ZnInF3 (space group P63/mmc), (11-22) surface by r²SCAN => surface energy per unit area 0.33 J m⁻²
(10-13) hafnium monosulfide surface (space group P63/mmc) by r²SCAN => surface energy per unit area 0.84 J m⁻²
(10-14) InSnSiAs surface (space group R3m) by r2SCAN+rVV10 (remark: may be polar) => surface energy per unit area 1.02 J m⁻²
Li2TiSe3 (space group C2/m), (110) surface by r2SCAN+rVV10 => surface energy per unit area 0.53 J m⁻²
(111) Ti4Ge3SiO16 surface (space group P-42m) by r²SCAN => surface energy per unit area 0.89 J m⁻²
(110) Ga2Te surface (space group P42/ncm) by r²SCAN => surface energy per unit area 0.62 J m⁻²
(331) BaSbO3 surface (space group Fm-3m) by r²SCAN => surface energy per unit area 0.48 J m⁻²
Y4Cu2O7 (space group C2/m), (010) surface by r2SCAN+U => surface energy per unit area 0.94 J m⁻²
(010) In3AsS3 surface (space group Cm) by r2SCAN+rVV10 => surface energy per unit area 0.56 J m⁻²
(010) Zn2BeTe3 surface (space group Cmc21) by r²SCAN => surface energy per unit area 0.31 J m⁻²
(01-12) Mg4Ti3TaN8 surface (space group R-3m) by r²SCAN => surface energy per unit area 1.26 J m⁻²
(101) Ca2ReC2 surface (space group Pnma) by r²SCAN => surface energy per unit area 1.16 J m⁻²
Al2IrO6 (space group P42/mnm), (110) surface by r²SCAN => surface energy per unit area 1.00 J m⁻²
(11-21) Si5C2N4 surface (space group P31m) by r²SCAN (remark: may be polar) => surface energy per unit area 3.13 J m⁻²
(310) BeCd2ZnAs8 surface (space group C222) by r2SCAN+rVV10 (remark: may be polar) => surface energy per unit area 0.75 J m⁻²
(01-12) Li2Mg2SiTe surface (space group R-3m) by r²SCAN => surface energy per unit area 0.48 J m⁻²
(10-13) GaSi4As surface (space group P63mc) by r2SCAN+rVV10 (remark: may be polar) => surface energy per unit area 1.51 J m⁻²
(130) CaZn3O4 surface (space group Pmn21) by r²SCAN => surface energy per unit area 0.91 J m⁻²
(012) TlBi surface (space group P21/m) by r²SCAN (remark: perhaps lowered by a distortion) => surface energy per unit area 0.23 J m⁻²
(213) Ba4PdSb2 surface (space group I-42d) by r²SCAN => surface energy per unit area 0.50 J m⁻²
KCu2SiS2F3 (space group P-4), (001) surface by r²SCAN => surface energy per unit area 0.04 J m⁻²
(100) Sr2AlRhO6 surface (space group Fm-3m) by PBEsol => surface energy per unit area 1.29 J m⁻²
YbTa2O6 (space group Pnma), (201) surface by r²SCAN => surface energy per unit area 1.11 J m⁻²
BaLaNb2O3N3 (space group P1), (101) surface by r²SCAN (remark: may be polar) => surface energy per unit area 1.55 J m⁻²
(102) CdGa2SnP4 surface (space group I-4) by r2SCAN+rVV10 => surface energy per unit area 0.92 J m⁻²
SrNi2Ge (space group R-3m), (0001) surface, another cut, no spin by r²SCAN => surface energy per unit area 1.06 J m⁻²
(110) MgInGaSnN4 surface (space group Pc) by r²SCAN => surface energy per unit area 1.53 J m⁻²
Sc4Zr5 (space group R-3m), (10-11) surface by r²SCAN => surface energy per unit area 1.51 J m⁻²
(01-18) BiAsTeSeS surface (space group R3m) by r2SCAN+rVV10 (remark: perhaps lowered by a distortion) => surface energy per unit area 0.27 J m⁻²
(11-22) Nb4BAs3 surface (space group P63/mmc) by PBEsol => surface energy per unit area 2.60 J m⁻²
(SF3)(BF4) (space group Pnma), (001) surface by r2SCAN+rVV10 => surface energy per unit area 0.16 J m⁻²
(010) CdZn3Se4 surface (space group Pmn21) by r2SCAN+rVV10 => surface energy per unit area 0.48 J m⁻²